orthorhombic C1 Ge2 Si7 (space group Imm2)
functional: PET-OMat-S (machine-learned potential)
average volume per atom: 18.8 Å^3/atom